Calculated properties

| Crystal | Theory | Energy release (−ΔE) for reaction with water ice [eV per molecule] |
|---|---|---|
| rhombohedral perovskite LaCrO₃ | r²SCAN+U | 0.09 |